Task: estimate the r2SCAN result for Lu substituting for Sr in Sr2Cu3O5 (Cmmm) (1 in 8).
Answer: substitutional energy -1.95 eV